DFT results

Q: What does r2SCAN+rVV10 give for ordered In₀.₇₅Al₀.₂₅Sb (space group P4̄3m)?
A: The nearest-neighbour bond length d(Al–Sb) is 2.69 Å and the nearest-neighbour bond length d(In–Sb) is 2.82 Å.

Q: What does r2SCAN give for SrIrPdIn₂ (space group P4/nmm) (remark: elastically unstable)?
A: The single-crystal elastic constant C11 is 109 GPa, the single-crystal elastic constant C12 is 63.8 GPa, the single-crystal elastic constant C13 is 89.6 GPa, the single-crystal elastic constant C33 is 117 GPa, the single-crystal elastic constant C44 is -1.4 GPa and the single-crystal elastic constant C66 is 11.6 GPa.

Q: What does HSE06 give for CuClF₂ (space group P1̄)?
A: The calculated direct band gap is 3.01 eV.

Q: What does r2SCAN give for Y₂Pt₄Zn₃ (space group Cmce)?
A: The Im ε_inter at ħω = 0.5 eV is 95, the Im ε_inter at ħω = 0.75 eV is 70, the Im ε_inter at ħω = 1 eV is 45, the Im ε_inter at ħω = 1.25 eV is 28, the Im ε_inter at ħω = 1.5 eV is 24 and the Im ε_inter at ħω = 2 eV is 18.

Q: What does r2SCAN give for Ag₃InSn₂ (space group Cmcm)?
A: The unscreened free-carrier plasma energy ħω_p is 6.09 eV, the minimum Drude plasma frequency over polarization directions is 5.90 eV, the lowest-energy plasmon is 10.92 eV, the plasmonic FOM (−Re ε/Im ε) at 633 nm is 1.1, the solar absorptivity of the opaque material is 22 % and the VLT (10 nm film) is 20 %.

Q: What does HSE06 give for K₃In₃SnBr₈ (space group R3̄m)?
A: The calculated electronic band gap is 3.27 eV.

Q: What does r2SCAN give for Ti₄Mo₃ (space group Cm) (remark: metallic, and in good metals electrons carry most of the heat)?
A: The Pugh's ductility index (B/G) is 3.06, the speed of longitudinal sound waves is 5.73 km/s, the transverse sound velocity is 2.73 km/s, the mean sound velocity vm is 3.07 km/s, the T_Debye is 362 K and the minimum lattice thermal conductivity κ_min is 0.97 W m-1 K-1.

Task: estimate the r2SCAN+U+rVV10 result for KBaCrCl6 (space group P-31c).
Answer: effective density of states in the valence band at 300 K 9.9e+20 per cm³, splitting between the top valence band and the next same-spin band 0.00 eV and absolute energy difference between the majority- and minority-spin VBMs 0.00 eV

Q: What does r2SCAN+rVV10 give for Na₂LiInBr₄ (space group Cmcm)?
A: The n(In 5s) per atom summed over filled states is 1.9, the VBM-referenced center of mass of the occupied In 5s partial DOS is -2.05 eV, the n(In 5p) per atom summed over filled states is 0.8, the n(Br 4p) per atom summed over filled states is 5.6 and the VBM-referenced center of mass of the occupied Br 4p partial DOS is -1.89 eV.

Q: What does r2SCAN give for Y₂PtAl₆ (space group P3̄m1)?
A: The formation enthalpy is -0.65 eV atom⁻¹.

Task: estimate the r2SCAN result for Ni₆GeAs (space group P4/mmm).
Answer: abs. cross section per particle volume (small sphere in water, 400–700 nm) 17 μm²/μm³ and abs. cross section per particle volume (small sphere in water, 700–1350 nm) 2.1 μm²/μm³

Q: What does r2SCAN+rVV10 give for Hg2TeS (space group I-42d)?
A: The DOS at EF with SOC is 0.001 per eV per atom.

Q: What does r2SCAN+rVV10 give for Ba₂CuHfS₅ (space group Cmc2₁)?
A: The barium 5d density of states at the Fermi energy per eV per barium atom is 0.046, the copper 3d density of states at the Fermi energy per eV per copper atom is 0.90, the hafnium 5d density of states at the Fermi energy per eV per hafnium atom is 0.065 and the sulfur 3p density of states at the Fermi energy per eV per sulfur atom is 0.42.

Task: estimate the HSE06 result for Ga₂ZrBr₄Cl₂ (space group C2/m).
Answer: calculated electronic band gap 3.08 eV

Task: estimate the HSE06 result for YAl₃O₆ (space group C2/c).
Answer: calculated electronic band gap 6.25 eV

Q: What does r2SCAN give for LaYPdGa (space group Amm2)?
A: The lanthanum 5d density of states at the Fermi energy per eV per lanthanum atom is 0.84, the lanthanum 4f density of states at the Fermi energy per eV per lanthanum atom is 0.087, the yttrium 4d density of states at the Fermi energy per eV per yttrium atom is 0.74, the palladium 4d density of states at the Fermi energy per eV per palladium atom is 0.17, the gallium 4s density of states at the Fermi energy per eV per gallium atom is 0.011 and the gallium 4p density of states at the Fermi energy per eV per gallium atom is 0.56.